## (21-31) twin boundary in hafnium with the hexagonal close-packed structure
DFT-PBEsol results
remark: not checked against measurements; may depend on the cell's size; the boundary is a wide layer
separation energy: 3.36 J/m2

## gaseous Ir(iPr-amd)(CO)⁻, doublet, anion of: carbonyl(N,N'-diisopropylacetamidinato)iridium
ωB97X-D3(BJ) results
q_Hirshfeld(Ir): -0.18 e
Hirshfeld charge on the N,N'-diisopropylacetamidinato ligand: -0.44 e
Hirshfeld charge of the carbonyl ligand: -0.38 e
Ir Hirshfeld spin population: 0.83
Hirshfeld spin population on the N,N'-diisopropylacetamidinato ligand: 0.11
Hirshfeld spin on the bound CO: 0.05

## CoSi in P2_13, oxygen trapped by the cobalt vacancy, 2 Si and 1 Co around the O atom, energy to form the vacancy counted, O2 gas as the O source, removed Co placed in a pure Co reservoir
RPBE on rescaled r2SCAN geometries results
remark: not checked against measurements
solution energy E_sol excluding zero-point energy: 1.24 eV
solution energy including r2SCAN zero-point energy: 1.29 eV

## Ru(EtCp)2 adsorbed on Ru(0001) precovered with 7.5 O per nm², simulation cell of 1.59 nm² in the surface plane
r2SCAN+rVV10//rev-vdW-DF2 results
remark: the same calculation in rev-vdW-DF2 missed its lab check on clean surfaces
adsorption energy (negative values indicate binding): -1.63 eV
change in adsorption energy relative to the clean surface (positive = weaker binding): 0.21 eV

## a-TiO2 with a surface OH coverage of 4.1 per nm², reaction O-H* + HfCl4 → O-HfCl3* + HCl, lateral cell area: 1.46 nm²
r2SCAN+rVV10 results
remark: one patch of a glass that a learned potential made
QTAIM charge of the reacting H atom at the transition state: 0.47 e
QTAIM charge of the reacting Hf atom at the transition state: 2.54 e
QTAIM charge of the reacting Cl atom at the transition state: -0.51 e

## pristine p(2×2)-reconstructed Ge(100) with buckled dimers, O atom (in ClMoO2; bonded to Mo) of the adsorbed product of the step MoO2Cl2 → MoO2Cl* + Cl*, surface coverage 0.78 nm⁻²
r2SCAN ΔSCF on r2SCAN+rVV10 geometries results
remark: its lab check passed, but had no case like this; the product may have lower forms; less sure, as electrons probably drifted into a level that the hole pulls down
O 1s XPS peak position on a binding-energy scale zeroed at the adsorbate-free surface's vacuum level and calibrated with one measured line: 535.51 eV

## Ir(Ru) Σ11 (113)/[1-10] symmetric tilt grain boundary, fcc Ir host with Ru at the boundary, solute swapped for an Ir atom 1.3 Å from the plane of the boundary, one per 0.86 nm² of boundary area
DFT-r2SCAN results
remark: this method missed its lab check
E_seg vs. substitutional solute in bulk Ir (E_seg < 0: segregation favored): 0.04 eV

## amorphous indium gallium oxide with an atomic In:Ga ratio of 2:1, O atom (bonded to 3 Ga; 2.64 Å from the defect) at an O vacancy (charge +2; the missing O was bonded to 3 In and 1 Ga; nearest metals Ga at 2.1 Å, In at 2.2 Å, In at 2.6 Å, In at 2.6 Å and Ga at 3.3 Å)
HSE06 on r2SCAN geometries results
remark: such values missed their lab check; a learned potential made the glass
¹⁷O NMR quadrupolar coupling parameter C_Q: 5.03 MHz

## atomic H adsorbed on Si-terminated C54-TiSi2(111) precovered with 7.3 Cl per nm², simulation cell of 1.36 nm² in the surface plane
RPBE//rev-vdW-DF2 results
remark: the same calculation in rev-vdW-DF2 missed its lab check on clean surfaces; the surface itself rearranges; the layer has a lower arrangement that the search missed; may include a further rebuilding of the surface
formation energy relative to H2(g): -0.29 eV
change in adsorption energy relative to the clean surface (positive = weaker binding): -0.17 eV

## OH-terminated m-HfO2(-111) (terminal OH: 2.3 nm⁻², bridging OH: 2.3 nm⁻²), S atom (bonded to H and C, and to Hf of the surface; donating an H bond to O) of intact adsorbed PhSH, surface coverage 0.76 nm⁻²
HSE06 ΔSCF on r2SCAN+rVV10 geometries results
remark: its lab check passed, but had no case like this
S 2p3/2 XPS peak position on a binding-energy scale zeroed at the adsorbate-free surface's vacuum level and calibrated with one measured line: 168.39 eV

## N occupying the oxygen site in amorphous 4:2:3 In-Ga-Zn oxide, O site with d(O–Zn) = 2.08 Å and d(O–In) = 2.11, 2.18, 2.21 Å in the defect-free cell
DD-PBE0 results
remark: a learned potential made the glass; not checked against measurements, and a related check on crystals missed; one site in one model
energy of reaction of ½N2 with the oxygen vacancy of charge 0 to give a filled site of charge -1 (Fermi level at the bottom of the conduction band, negative if energetically favourable): 0.27 eV
energy of reaction of ½N2 with the oxygen vacancy of charge +2 to give a filled site of charge -1 (Fermi level at the bottom of the conduction band, negative if energetically favourable): -0.27 eV

## the aqueous cleavage of the Si-N bond of Si(NH2)2F-NHSiH3 (a cluster model of silicon nitride) by HF2⁻, 2 further explicit waters, etchant at 1 mol/L, associative path
ωB97M-V/C-PCM//B3LYP-D4 results
remark: this method missed its lab check
Gibbs energy of the third reaction intermediate (adduct) minus the summed Gibbs energies of the individual reactants at 25 °C: -11.8 kJ mol⁻¹
Gibbs free energy of the fourth intermediate (adduct) relative to the separated reactants at 25 °C: 21.4 kJ mol⁻¹
Gibbs free energy of TS5 (H transfer) relative to the separated reactants at 25 °C: 27.5 kJ mol⁻¹
relative Gibbs energy of intermediate 5 (adduct, 25 °C, separated reactants = 0): 22.1 kJ mol⁻¹
ΔG(isolated reactants → TS6) at 25 °C with the Si-N bond breaking in TS6: 21.0 kJ mol⁻¹
G(product complex) − G(separated reactants) at 25 °C: -45.9 kJ mol⁻¹

## bare TiN(100) versus amorphous SiO2 with 4.1 OH per nm², initial uptake of tetrakis(ethylmethylamido)hafnium with no inhibitor, precursor pressure of 10 Pa
transition-state theory on rev-vdW-DF2//r2SCAN+rVV10 (no better than guessing on published processes) results
remark: this method missed its lab check on sticking probabilities; first steps on ideal surfaces, not a film's selectivity; one patch of a glass that a learned potential made; the slab has a lower form; this approach missed its lab check on selectivity; uptake on SiO2 may be too high; uptake on TiN(100) may be too high
log10 of the uptake rate on TiN(100) over that on SiO2 at 150 °C: 0.0
log10 of the uptake rate on TiN(100) over that on SiO2 at 250 °C: -0.4
log10 of the uptake rate on TiN(100) over that on SiO2 at 350 °C: -2.0

## protolytic elimination of HCl from MoCl5 + HCOOH to form Mo(HCOO)Cl4 in the gas phase
collision-limit rate theory on PW6B95-D3(BJ)//ωB97X-D3(BJ) (ωB97X-V for some structures) results
remark: the same calculation in ωB97M-V missed its lab check on rates; no saddle was found, and the real rate may be far lower
upper-bound log₁₀[k∞(100 °C)/(cm³ molec⁻¹ s⁻¹)]: -10.3
upper-bound log₁₀[k∞(200 °C)/(cm³ molec⁻¹ s⁻¹)]: -10.3
upper-bound log₁₀[k∞(300 °C)/(cm³ molec⁻¹ s⁻¹)]: -10.3
upper-bound log₁₀[k∞(400 °C)/(cm³ molec⁻¹ s⁻¹)]: -10.3

## gaseous Mo(N(CH3)2)4, N2 bath gas at 100 Pa, reactant at 10 Pa
unimolecular rate theory on ωB97M(2)//PBE0-D3(BJ) results
remark: the same calculation in ωB97M-V missed its lab check on main-group rates
log10(k_max / s⁻¹) for total one-step unimolecular decomposition at 100 °C, with k_max an upper bound: -4.6
log10(k_max / s⁻¹) for total one-step unimolecular decomposition at 200 °C, with k_max an upper bound: 0.7
log10(k_max / s⁻¹) for total one-step unimolecular decomposition at 300 °C, with k_max an upper bound: 4.1
log10(k_max / s⁻¹) for total one-step unimolecular decomposition at 400 °C, with k_max an upper bound: 6.2
T(k_tot,upper = 0.01 s⁻¹) for one-step unimolecular decomposition: 145 °C

## bare Mo(110) slab, surface Mo atom (bonded to 10 Mo, and to O of the adsorbate; 0.1 Å above the adsorbate-free surface's top heavy atom; one of 2 alike) beside intact adsorbed MeSO3H, surface coverage 0.89 nm⁻²
PBEsol ΔSCF on r2SCAN+rVV10 geometries results
remark: its lab check passed, but had no case like this; at best metastable, as a reacted form is lower
Mo 3d5/2 XPS peak position on a Fermi-referenced binding-energy scale calibrated with one measured line: 227.80 eV
Mo 3d5/2 chemical shift referenced to the substrate's own Mo 3d5/2 line: -0.10 eV